At the HSEsol level, a Pb<sub>Al</sub> center (3-fold site) in intermetallic Sr<sub>5</sub>Al<sub>5</sub>Sn in P-6m2 (1 in 20) shows a density of states within about 0.4 eV of the Fermi level of 0.273 states/eV per atom.

According to optPBE-vdW, a neutral Sc interstitial in Sc12GaAl3 in P4/mmm (32-atom cell) has a density of states within about 0.4 eV of the Fermi level of 1.239 states/eV per atom.

At the r²SCAN level, P substituting for B in La3Pt9ZnB2 in P-3m1 (1 in 4) shows a density of states within about 0.4 eV of the Fermi level of 0.277 states/eV per atom.

According to HSE06, a Ni<sub>Pd</sub> center (4-fold site) in Y<sub>2</sub>Pd<sub>3</sub>RhGe<sub>4</sub> (yttrium palladium rhodium germanide) in C222 (1 in 9) has a density of states within about 0.4 eV of the Fermi level of 0.385 states/eV per atom.

At the LDA level, a C<sub>N</sub> center (next to 2 Hf and 4 Ti) in ordered Hf<sub>0.75</sub>Ti<sub>0.25</sub>N in P4/mmm (1 in 16) shows a density of states within about 0.4 eV of the Fermi level of 0.328 states/eV per atom.

At the HSE06 level, a Vac<sub>P</sub>[0] center in YRh<sub>5</sub>SnP<sub>2</sub> (yttrium rhodium tin phosphide) in P4/mmm (36-atom cell) shows a density of states within about 0.4 eV of the Fermi level of 0.377 states/eV per atom.

At the HSE06 level, a Vac<sub>Al</sub>[0] center (site 4 of 4) in intermetallic MnAl<sub>5</sub> in P2<sub>1</sub>/m (36-atom cell) shows a density of states within about 0.4 eV of the Fermi level of 0.317 states/eV per atom, a spin polarisation near the Fermi level of -10.36 %, a net spin moment of the cell of 15.57 μB and a largest spin moment on one atom of 3.334 μB.

According to r²SCAN+SOC, ScAuZnIn in F-43m has a density of states within about 0.4 eV of the Fermi level of 0.324 states/eV per atom.

At the TM level, intermetallic Zr<sub>6</sub>TiBi<sub>2</sub> in P-62m shows a density of states within about 0.4 eV of the Fermi level of 0.809 states/eV per atom.

At the HSEsol level, Ta<sub>2</sub>Ni<sub>4</sub>AlGe<sub>5</sub> (tantalum nickel aluminum germanide) in I4/mmm shows a density of states within about 0.4 eV of the Fermi level of 0.346 states/eV per atom.

At the HSE12s+SOC level, TiTaN (titanium tantalum nitride) in P3m1 shows a density of states within about 0.4 eV of the Fermi level of 0.196 states/eV per atom.

At the rev-vdW-DF2 level, a Sb<sub>Bi</sub> center in Zr<sub>2</sub>BiAs (zirconium bismuth arsenide) in P6<sub>3</sub>/mmc (1 in 8) shows a density of states within about 0.4 eV of the Fermi level of 0.355 states/eV per atom.

According to TASK, a Mn<sub>W</sub> center (next to 2 Mo, 4 Pt and 6 W) in ordered W<sub>1.5</sub>Mo<sub>1.5</sub>Pt in P4mm (1 in 12) has a density of states within about 0.4 eV of the Fermi level of 0.718 states/eV per atom, a spin polarisation near the Fermi level of -2.88 %, a net spin moment of the cell of 3.126 μB and a largest spin moment on one atom of 3.813 μB.

At the PBEsol level, an Al<sub>Ni</sub> center (10-fold site) in PtPd<sub>3</sub>Ni<sub>4</sub>Si<sub>8</sub> (platinum palladium nickel silicide) in Pm (1 in 8) shows a density of states within about 0.4 eV of the Fermi level of 0.303 states/eV per atom.

At the optB88-vdW level, NiAs-type AlP in P6<sub>3</sub>/mmc (remark: doubtful) shows a density of states within about 0.4 eV of the Fermi level of 0.203 states/eV per atom.

At the r²SCAN level, RhB in P63/mmc shows a density of states within about 0.4 eV of the Fermi level of 0.121 states/eV per atom.

According to HSE06, intermetallic CaZn<sub>2</sub>Al<sub>2</sub> in I4/mmm has a density of states within about 0.4 eV of the Fermi level of 0.292 states/eV per atom, a shear modulus (Hill average) of 32.98 GPa, a Young's modulus (Hill average) of 84.16 GPa, a Poisson's ratio (Hill average) of 0.276, a longitudinal speed of sound in a polycrystal of 5.277 km/s and a transverse speed of sound in a polycrystal of 2.936 km/s.

According to LDA, a neutral Ga interstitial in SrAuZn2Ga in I4mm (25-atom cell) has a density of states within about 0.4 eV of the Fermi level of 0.388 states/eV per atom.

At the OFR2 level, HfNi<sub>2</sub>Si<sub>2</sub> (hafnium nickel silicide) in I4/mmm shows a density of states within about 0.4 eV of the Fermi level of 0.555 states/eV per atom.

According to HSE06, Hf2CrSi2 in P4/mbm has a density of states within about 0.4 eV of the Fermi level of 0.308 states/eV per atom.

At the PBEsol level, an Y<sub>Ir</sub>[0] center in intermetallic Y<sub>2</sub>IrIn in P4/mmm (32-atom cell) shows a density of states within about 0.4 eV of the Fermi level of 0.663 states/eV per atom.

According to WC, a Ge<sub>Si</sub> center (6-fold site) in ZrNi<sub>6</sub>Si<sub>4</sub> (zirconium nickel silicide) in P-6m2 (25% Ge) (remark: doubtful: the average over energy may be far from the value at the Fermi level itself, and can even change the other way) has a density of states within about 0.4 eV of the Fermi level of 0.511 states/eV per atom.

At the PBEsol level, Fe9AlGa2 in Immm shows a density of states within about 0.4 eV of the Fermi level of 1.003 states/eV per atom, a spin polarisation near the Fermi level of -22.84 %, a shear modulus (Hill average) of 78.83 GPa, a Young's modulus (Hill average) of 209.0 GPa, a highest zone-centre vibration of the computed cell of 374.6 cm⁻¹ and a largest spin moment on one atom of 2.398 μB.

At the PBEsol level, Ga<sub>3</sub>B<sub>15</sub>P<sub>16</sub>O<sub>2</sub> in Cm (middle pair) shows a density of states within about 0.4 eV of the Fermi level of 0.029 states/eV per atom.

At the r²SCAN level, an Ag<sub>Zn</sub> center in intermetallic La<sub>3</sub>Zn<sub>2</sub>Ga in P4/mmm (1 in 8) shows a density of states within about 0.4 eV of the Fermi level of 0.860 states/eV per atom.

At the SOGGA level, an Al<sub>Mo</sub> center in MoVS<sub>2</sub>Se<sub>2</sub> in P-6m2 (1 in 4) shows a density of states within about 0.4 eV of the Fermi level of 0.584 states/eV per atom, a spin polarisation near the Fermi level of -16.59 %, a net spin moment of the cell of 2.957 μB and a largest spin moment on one atom of 0.741 μB.

According to MS0, a Ni<sub>Au</sub> center in LaAuAgGe<sub>2</sub> (lanthanum gold silver germanide) in I-4m2 (20% Ni) has a density of states within about 0.4 eV of the Fermi level of 0.300 states/eV per atom.

At the r²SCAN+rVV10 level, a neutral Nb vacancy in Nb2CSe2 in P-3m1 (35-atom cell) shows a density of states within about 0.4 eV of the Fermi level of 0.327 states/eV per atom.

According to SCAN+rVV10, a Si<sub>C</sub> center in CaC2-type YC<sub>2</sub> (1 in 16) has a density of states within about 0.4 eV of the Fermi level of 0.256 states/eV per atom.

At the HSE06 level, a Pt<sub>Co</sub> center (3-fold site) in Co<sub>5</sub>B<sub>2</sub>Si in Fmmm (1 in 20) (remark: doubtful: the cells may be in different spin or electronic states, so their differences needn't come from the stated change) shows a density of states within about 0.4 eV of the Fermi level of 0.137 states/eV per atom, a spin polarisation near the Fermi level of 37.24 %, a net spin moment of the cell of 29 μB and a largest spin moment on one atom of 1.870 μB.

At the HSE06 level, intermetallic Co<sub>2</sub>Al<sub>3</sub> in I4/mmm shows a density of states within about 0.4 eV of the Fermi level of 0.214 states/eV per atom, a spin polarisation near the Fermi level of 19.40 % and a largest spin moment on one atom of 0.995 μB.

According to PBEsol, a Mn<sub>Cu</sub> center (next to 8 Al, 5 Cu and 1 Ni) in intermetallic CoNi<sub>2</sub>Cu<sub>2</sub>Al<sub>5</sub> in P4mm (1 in 8) has a density of states within about 0.4 eV of the Fermi level of 0.416 states/eV per atom, a spin polarisation near the Fermi level of -0.74 % and a largest spin moment on one atom of 1.105 μB.